When an isolated [100] wire in vacuum, 1.35 nm in diameter, of copper (space group Fm3̄m, #225) (45 atoms per unit cell) is calculated with PBEsol on rescaled r²SCAN geometries (remark: not checked against measurements), the per-atom excess energy E_exc vs. bulk (0 K) is 0.410 eV/atom and the effective surface energy γ_eff at 0 K (excess energy per nominal area) is 1.96 J m-2.
We ran LDA on r²SCAN+rVV10 geometries on an unsupported 8-cation-layer ZrO₂ (1̄01) slab cleaved from the monoclinic P21/c phase (surface loading of 5 H₂O for every 35 Å² of each face) (remark: not checked against measurements; some molecules are loosely bound and turn easily; sensitive to the arrangement of H) and found that its magnitude of the vacuum-level offset between the two faces is 0.00 eV.
When the reaction MoOCl₃(g) + SiHCl₃(g) → MoO(SiCl₃)Cl₂(g) + HCl(g) is calculated with transition-state theory with Eckart tunneling on PW6B95-D3(BJ)//ωB97X-D3(BJ) (remark: not checked against measurements), the log₁₀[k_∞(100 °C)/(cm³ molec⁻¹ s⁻¹)] is -31.9, the log₁₀[k_∞(200 °C)/(cm³ molec⁻¹ s⁻¹)] is -28.4, the log₁₀[k_∞(300 °C)/(cm³ molec⁻¹ s⁻¹)] is -26.1 and the log₁₀[k_∞(400 °C)/(cm³ molec⁻¹ s⁻¹)] is -24.4.
When an O atom (bonded to C and Al, and to Ru of the surface) of intact adsorbed AlMe2(OiPr) on 0.25 ML O(hcp)/Ru(0001)-(2×2) (areal coverage of 0.99 per square nanometer) is calculated with RPBE ΔSCF on r²SCAN+rVV10 geometries (remark: its lab check passed, but had no case like this), the O 1s core-level binding energy relative to E_F (calibrated against one experimental peak) is 530.75 eV.
When the reaction TiCpNCl2* → TiCpCl2* + N* on N/Ti-terminated TiN(100) is calculated with harmonic transition-state theory on rev-vdW-DF2 (remark: this method missed its lab check on barriers; DFT didn't follow the whole path), the log10 k_fwd (s⁻¹) at 200 °C is -8.7, the log10 k_fwd (s⁻¹) at 300 °C is -5.2, the log10 k_fwd (s⁻¹) at 400 °C is -2.7 and the log10(k_rev/s⁻¹) at 300 °C, per site at unit coverages is 8.6.
We ran HSE06 on Hf on In's site next to interstitial O in InGaZnO4 (space group P2/m) (Ga and Zn ordered in rows, charge 0, spin 1/2, on the In site with 6 O at a mean 2.19 Å, about Cs symmetry, nucleus: O with 1 Zn at 1.98 Å and 3 In at 2.09 to 2.21 Å, 2.51 Å from the atom with the most spin, mean of 2 alike) (remark: this charge is never the stable one) and found that its a_iso(¹⁷O) is -13.8 MHz, its A_dip(¹⁷O) (A∥ = A_iso + 2A_dip) is -5.04 MHz, its oxygen-17 quadrupole coupling constant (QCC) is 1.36 MHz, its quadrupole asymmetry parameter is 0.89, its Voronoi spin population of the atom is 0.028 electrons and its PAW-sphere s spin population of the atom is 0.002 electrons.
When 6-atom Co cluster on α-cristobalite SiO₂(101) with 4.9 F per 100 Å² (best structure from the search, no reaction with the substrate) is calculated with rev-vdW-DF2 (remark: the same calculation in r2SCAN+rVV10 missed its lab check; a cluster changed between flat and heaped in this method), the energy released per atom when isolated adatoms aggregate into the cluster (positive if exothermic) is 2.73 eV, the formation energy per atom relative to the bulk metal is 2.30 eV and the cluster binding energy per atom with respect to atoms in vacuum (> 0 if bound) is 2.87 eV.
We ran HSE06-D3(BJ)//r²SCAN+rVV10 on the etch step (*Si)2(*SiCl)SiCl + MeOH(g) → (*Si)2(*SiCl)Si(OCH3) + HCl(g) (MeOH replacing Cl) on Si(100)-(2×1), with one Cl on each dimer atom (1.18 nm² cell) (remark: r2SCAN+rVV10 missed its lab check on barriers) and found that its forward barrier from the adsorbed state is 0.64 eV, its transition-state energy relative to the separated reactants is 0.46 eV, its reverse barrier height measured from the adsorbed product state is 0.32 eV and its overall activation barrier including desorption (largest uphill energy difference from any state to a later one) is 0.64 eV.
We ran rev-vdW-DF2 on Ga substituting for one Ir atom 0.7 Å beneath the stepped Ir(211) surface (remark: this method missed its lab check on pure metals) and found that its reaction energy of Ga-for-Ir substitution by GaH₃ gas, with 3/2 H₂(g) and solid Ir as by-products is -2.91 eV and its segregation energy E_seg with respect to the same type of site at a depth of 4.6 Å (negative if this site is favoured) is -1.28 eV.
When gaseous ClO2F⁻ (doublet, much stretched, anion of: fluorodioxochlorine) is calculated with ωB97X-D3(BJ), the shortest chlorine–oxygen distance is 1.484 Å and the distance between the chlorine and fluorine atoms is 2.319 Å.
When a Ga atom (neighbours O at 1.81, 1.82 and 1.84 Å; nearest metal In at 3.20 Å; 1.93 Å from the defect) with the most spin in its sphere at an O vacancy (charge +1; the missing O was bonded to 2 In and 1 Ga; nearest metals Ga at 1.9 Å, In at 2.0 Å, In at 2.7 Å, In at 3.3 Å and In at 3.5 Å) in a-InGaO (In:Ga = 2:1) is calculated with HSE06 on r²SCAN geometries (remark: a learned potential made the glass; it may ionize in a larger cell; this form is never the stable one in HSE06), the integrated s spin density within the atom's PAW sphere is 0.061 electrons, the n_p↑ − n_p↓ within the atomic PAW sphere is 0.082 electrons and the d-projected spin population within the atomic PAW sphere is 0.011 electrons.
We ran harmonic transition-state theory on RPBE//rev-vdW-DF2 on the elementary step Al(C₂H₅)Br* + * → Al(C₂H₅)* + Br* on Al₃Ta(110) with Al termination (remark: the saddle has no imaginary mode on a rigid slab) and found that its log10 k_fwd (s⁻¹) at 200 °C is 9.7, its log10 k_fwd (s⁻¹) at 300 °C is 10.2, its log10 k_fwd (s⁻¹) at 400 °C is 10.6 and its log10(k_rev/s⁻¹) at 300 °C, per site at unit coverages is 12.5.